Simulation summary

According to PBEsol, Ni5Ge [Cmme, No. 67] has a calculated electronic band gap of 0.00 eV.
According to HSE06, Mo8W2Ta(110) surface [C2/m, No. 12] (8.3 Å thick layer) has a calculated electronic band gap of 0.00 eV.
At the r2SCAN level, Ga3Ni2Ca2(100) surface [C2/m, No. 12] (8.9 Å thick layer) shows a calculated electronic band gap of 0.00 eV.
According to HSE12s, a (0001) surface slab of CoRh2 (parent-cubic {111} orientation, with a thickness of about 13 Å) has a calculated electronic band gap of 0.00 eV.